First-principles data

IrNi (P4/mmm) was studied in r2SCAN, where its formation energy equals 0.05 eV/atom.